HSE predicts that the iron interstitial in 3C-silicon carbide (F4̄3m) has a nearest-neighbour distance d_NN of Fe (neighbour: Si), charge +2 of 2.09 angstrom and a nearest-neighbour distance d_NN of Fe (neighbour: C), charge 0 of 1.84 angstrom.